| Formula | Space group | System | Method | Remark | Result |
|---|---|---|---|---|---|
| FeNi₂ | I4/mmm | - | AM05 | doubtful: it includes the strain energy of another functional's geometry | E_form -0.02 eV per atom |
| HfN | P63/mmc | (10-10) surface, 5.5 Å film | PET-OMAD-S (machine-learned potential) | - | specific surface energy 1.95 J/m2 |
| Ba₂RuTaO₆ | Fm3̄m | - | DFT (LDA) | - | density of electronic states g(E) within roughly 0.4 eV on either side of the Fermi level 0.369 states/eV per atom; maximum spin magnetic moment on a single atom 0.000 Bohr magnetons |
| Si₂GeN₄ | P2₁/m | (010) surface plane, film thickness 4.5 Å | DFT-PBE | - | ionization potential (IP) 5.94 eV |
| Li3SbO4 | I4/mmm | (100) surface, 10.4 Å film | HSE06@PBE | - | E_vac − E_CBM 3.68 eV |
| NiFe | Pmmn | (100) surface plane, film thickness 7.5 Å | MEAM (force field) | - | specific surface energy 2.20 J/m2 |
| HfZrO4 | I-4m2 | (100) surface, 6.0 Å film | DFT-PBEsol | - | E_vac − E_CBM 2.88 eV |
| chalcopyrite CuAlSe2 | I-42d | neutral Al-on-Cu antisite, 32-atom cell, from the pure elements | DFT-r2SCAN | doubtful: it includes the strain energy of another functional's geometry | formation energy E_f 2.65 eV |